First-principles data

According to DFT (LDA), monoclinic GeSi$_{3}$C$_{3}$Sn (space group #8) has a DOS within ~0.4 eV of E$_{F}$ of 0.094 states/eV per atom. According to revTPSS, rhombohedral NiCoSi$_{4}$ (space group #166) has a DOS within ~0.4 eV of E$_{F}$ of 0.185 states/eV per atom. According to rev-vdW-DF2, a neutral S vacancy in NbMoSSe3 (space group P3m1) (24-atom cell) (remark: doubtful) has a DOS within ~0.4 eV of E$_{F}$ of 0.296 states/eV per atom. According to RPBE, a neutral Al interstitial in AgAl3 (space group P4/mmm) (under -1% of biaxial strain in the (001) plane, 32-atom cell) has a DOS within ~0.4 eV of E$_{F}$ of 0.306 states/eV per atom. At the DFT-PBE level, iodine at the sulfur position (I_S) (next to 3 W) in hexagonal WVS4 (space group P-6m2, hexagonal) (substituted fraction x = 1/16) shows a DOS within ~0.4 eV of E$_{F}$ of 0.332 states/eV per atom, a degree of spin polarisation around E$_{F}$ of -14.03 %, a total spin magnetic moment of the cell of 1.253 μB and a largest atomic spin magnetic moment of 0.306 μB. At the DFT-PBEsol level, neutral H$_{i}$ in trigonal NbSi$_{2}$ (space group #153) (27 atoms per supercell) (remark: doubtful: the average over energy may be far from the value at the Fermi level itself, and can even change the other way) shows a DOS within ~0.4 eV of E$_{F}$ of 0.316 states/eV per atom. According to r2SCAN+rVV10, Hf$_{La}$ in rhombohedral Zn$_{17}$La$_{2}$ (space group #166) (1 out of 4) has a DOS within ~0.4 eV of E$_{F}$ of 0.228 states/eV per atom. At the RPBE level, a 2D sheet of Re$_{2}$WS$_{6}$ shows a DOS within ~0.4 eV of E$_{F}$ of 0.675 states/eV per atom. According to DFT-PBEsol, neutral V$_{Si}$ (site 1 of 3) in monoclinic Ti$_{4}$Si$_{3}$Ge (space group #10) (32 atoms per supercell) has a DOS within ~0.4 eV of E$_{F}$ of 0.661 states/eV per atom. According to r2SCAN+D3(BJ), Pb$_{Sn}$ in hexagonal SnCu$_{3}$ (space group #194) (x_Pb = 25%) has a DOS within ~0.4 eV of E$_{F}$ of 0.275 states/eV per atom. According to DFT (LDA), hexagonal Fe$_{6}$ZrSi$_{5}$Ge (space group #187) (remark: not the ground state) has a DOS within ~0.4 eV of E$_{F}$ of 0.957 states/eV per atom, a degree of spin polarisation around E$_{F}$ of -43.12 % and a largest atomic spin magnetic moment of 1.061 μB. At the DFT (LDA) level, orthorhombic CuRbBr$_{3}$ (space group #60) (remark: not the ground state) shows a DOS within ~0.4 eV of E$_{F}$ of 0.565 states/eV per atom and a largest atomic spin magnetic moment of 0.000 μB. At the PBE+D3(BJ) level, neutral Cu$_{i}$ in hexagonal MoTaSe$_{4}$ (space group #187) (24 atoms per supercell) (remark: doubtful) shows a DOS within ~0.4 eV of E$_{F}$ of 0.274 states/eV per atom. According to DFT-r2SCAN, Nb$_{Ti}$ (site 1 of 3) in orthorhombic Ti$_{3}$TaSi$_{3}$Ge (space group #25) (1 out of 12) has a DOS within ~0.4 eV of E$_{F}$ of 0.514 states/eV per atom. At the DFT-r2SCAN level, W$_{Mo}$ (site 3 of 3) in trigonal Al$_{2}$Mo$_{3}$Ti$_{3}$C$_{4}$ (space group #156) (1 out of 12) shows a DOS within ~0.4 eV of E$_{F}$ of 0.395 states/eV per atom. At the rSCAN level, monoclinic ZrHf$_{3}$Se$_{2}$S$_{2}$Te$_{4}$ (space group #8) shows a DOS within ~0.4 eV of E$_{F}$ of 0.163 states/eV per atom.